Within GGA-PBEsol, the band of the antisymmetric C-H stretch of CH3 bonded to Si (6 modes per cell) at the reacting site after the step SiMe3(NMe2) → SiMe3* + NMe2* on clean Au(111) (simulation cell of 1.2 nm²) (remark: such values missed their lab check in r2SCAN+rVV10; the real surface's full reconstruction is left out; the product may have lower forms) is found to have an intensity-weighted average harmonic wavenumber of 3019 cm^-1.

Within r²SCAN, I on C's site in C in Fd-3m (charge +2, 1 unpaired electron) is found to have a smallest eigenvalue of the on-site force-constant matrix of I of 41.7 eV/Å², an intermediate principal value of the onsite force-constant tensor Φii of the iodine atom of 51.8 eV/Å² and an I self-force constant along the stiffest principal axis of 52.5 eV/Å².

A vanadium-on-Ti substitution in anatase TiO2 (charge +2, spin 1/2, about C1 symmetry, nucleus: Ti with 6 O at 1.88 to 2.23 Å, 2.23 Å from the atom with the most spin) was studied in HSE (remark: hardly checked against measurements for such a metal; a lower, rearranged state exists), where its principal value of A(⁴⁷Ti) with the smallest magnitude equals 2.00 MHz, its ⁴⁷Ti principal hyperfine coupling constant (intermediate in magnitude) equals 2.02 MHz, its ⁴⁷Ti principal hyperfine coupling constant (largest in magnitude) equals 2.22 MHz and its core contribution to A_iso(⁴⁷Ti) equals -0.49 MHz.

Within GGA-PBEsol, Co in P63/mmc (in tension along [2-1-13], other stresses relaxed) is found to have an elastic strain energy per atom under a tensile strain of 1% of 1.0 meV atom⁻¹, an elastic strain energy per atom under a tensile strain of 2.5% of 6.3 meV atom⁻¹, an elastic strain energy per atom under a tensile strain of 5% of 23.2 meV atom⁻¹ and an elastic strain energy per atom under a tensile strain of 7.5% of 47.9 meV atom⁻¹.